DFT results

Mo6PtNi2 (P-3m1, no. 164) by AM05 -> electronic density of states near the Fermi level (within about 0.2 eV) 1.076 states/eV per atom
Co2Se3 (R-3) by PBEsol (remark: doubtful) -> electronic density of states near the Fermi level (within about 0.2 eV) 0.655 states/eV per atom, spin polarization around the Fermi energy -23.08 %
BaNiPb2 (Cmcm) by HISS -> electronic density of states near the Fermi level (within about 0.2 eV) 0.470 states/eV per atom
Ta4FeCu3 (P4/mmm, no. 123) by optB88-vdW -> electronic density of states near the Fermi level (within about 0.2 eV) 1.040 states/eV per atom
W2CoAl3 (R-3m, no. 166), (0001)-plane biaxial strain: +3% by LDA (VWN) -> electronic density of states near the Fermi level (within about 0.2 eV) 0.317 states/eV per atom
CoPdS3 (R3c, no. 161) by TM -> electronic density of states near the Fermi level (within about 0.2 eV) 0.630 states/eV per atom
CoNi2Ga (P4/mmm, no. 123), biaxially strained by -3% in the (001) plane, cell otherwise fixed by LDA (VWN) -> electronic density of states near the Fermi level (within about 0.2 eV) 1.191 states/eV per atom, average electron speed at the Fermi level 2.071 10⁵ m/s, spin polarization around the Fermi energy -51.35 %, highest spin moment of any atom 1.050 μ_B
PtCo2Pd (P3m1, no. 156), at the lattice parameters of FeCo2Pd by HSE06 -> electronic density of states near the Fermi level (within about 0.2 eV) 0.539 states/eV per atom, spin polarization around the Fermi energy -56.70 %, highest spin moment of any atom 2.145 μ_B